Simulation summary

Compound  Symmetry  Functional  Computed minimum direct band gap [eV]  Computed band gap including spin-orbit coupling [eV]
O11 Ta2 W2  No. 166  HSE06  4.33  4.18